a dielectric-dependent hybrid with spin–orbit coupling predicts that a β-(AlxGa1−x)2O3 (x = 0.25)/β-Al1.25In0.5Ga0.25O3 heterostructure on β-Al1.25In0.5Ga0.25O3(001) (remark: this method failed a lab check: barrier for holes) has a VBO (first layer − the second layer) of 0.165 eV.
r2SCAN+rVV10 with HSE06 band edges gives a fcc Al (100) contact to cubic Mg3NF3 (100) (remark: this method failed a lab check: a barrier's change between two metals on one substrate) an electron barrier height of 1.92 eV and a hole barrier height of 3.56 eV.
r²SCAN predicts that LaNi3 on 4H-SiC(000-1) has an interfacial energy of 0.79 J/m^2.
r²SCAN predicts that Ni3Sn4 in contact with AlGaAs2 (110) has an interfacial energy of 0.89 J/m^2.
r2SCAN+rVV10 predicts that Fm-3m Ag(111) on Fd-3m HfMo2(110) has a W_sep of 3.02 J/m^2, a minimum distance across the interface d_min of 2.76 Å and a ΔΦ (film relative to the substrate) of 0.40 eV.
r²SCAN predicts that ZrZn in contact with AlGaN2 (000-1) has an interfacial energy of -0.59 J/m^2.
r²SCAN gives ErSi in contact with Ga2AsP (001) an interfacial energy of -0.84 J/m^2.
r2SCAN+rVV10 gives hexagonal Dy (10-10) grown on orthorhombic Ag2SO4 (111) a minimum distance across the interface d_min of 2.22 Å and an interfacial dipole of -0.65 eV.